Calculated properties

Within r2SCAN+rVV10, a (40-41) slab of ordered Hf0.25Ti0.75 [#191] is found to have an E_vac − EF of 3.4 eV.
BiSbS3 [#62] was studied in G0W0 from r2SCAN (with r2SCAN's spin-orbit coupling added), where its computed minimum direct band gap (G0W0+SOC) equals 1.51 eV and its computed difference between the direct and fundamental band gaps (G0W0+SOC) equals 0.08 eV.
La2MgAl7 [P-4m2] was studied in DFT-r2SCAN, where its formation energy per atom equals -0.4 eV/atom.
A (1 2 3) slab of Ca3Ni2Ga9 [#71] (nonmagnetic calculation) was studied in r2SCAN+rVV10, where its E_vac − EF equals 3.9 eV.
Sr4Ca3Co4Ge(PO4)8 [#1] was studied in r2SCAN+U, where its cell volume per atom equals 13 Å³ per atom.
Within the study of doping limits (r2SCAN+rVV10, against HSE06's band edges), ordered Ga0.2Al0.8Sb [#44] is found to have an n-type pinning energy below the CBM of 0.068 eV and a p-type doping limit above the VBM of -0.56 eV.
A (1 -1 1) slab of CuC3H6S3I [#2] was studied in the study of adsorption in HSE06 (starting from r2SCAN+rVV10's structures), where its ΔE_ads(CO) at the HSE06 level equals -0.50 eV.
A (0001) slab of mitrofanovite Pt3Te4 [#166] was studied in RPBE, where its ΔE_H (RPBE) equals 0.52 eV, its ΔE_S (RPBE) equals 0.90 eV and its hydrogen adsorption energy minus sulfur adsorption energy calculated with the RPBE functional equals -0.38 eV.